cubic intermetallic YAg2Al (#225)
functional: LAK
electronic density of states near the Fermi level (within about 0.2 eV): 0.331 states/eV per atom
Fermi velocity averaged over the Fermi surface: 6.907 10⁵ m/s

cubic intermetallic TiWCuAl (#216)
functional: optB88-vdW
electronic density of states near the Fermi level (within about 0.2 eV): 0.882 states/eV per atom
Fermi velocity averaged over the Fermi surface: 2.038 10⁵ m/s

trigonal WTaCSi (#156)
functional: PBE
electronic density of states near the Fermi level (within about 0.2 eV): 0.616 states/eV per atom
Fermi velocity averaged over the Fermi surface: 3.212 10⁵ m/s

rocksalt ScSb
functional: LDA
electronic density of states near the Fermi level (within about 0.2 eV): 0.184 states/eV per atom
Fermi velocity averaged over the Fermi surface: 6.959 10⁵ m/s

antiperovskite MgCNi3
functional: PBE
electronic density of states near the Fermi level (within about 0.2 eV): 0.869 states/eV per atom

rhombohedral intermetallic PtAg (#166), same cell size and shape as PtCu
functional: AM05
electronic density of states near the Fermi level (within about 0.2 eV): 0.366 states/eV per atom
Fermi velocity averaged over the Fermi surface: 8.506 10⁵ m/s

hexagonal WB (tungsten boride) (#187)
functional: optB88-vdW
electronic density of states near the Fermi level (within about 0.2 eV): 0.891 states/eV per atom
Fermi velocity averaged over the Fermi surface: 4.069 10⁵ m/s

CsCl-type LaCd (#221)
functional: WC
electronic density of states near the Fermi level (within about 0.2 eV): 1.300 states/eV per atom
Fermi velocity averaged over the Fermi surface: 3.353 10⁵ m/s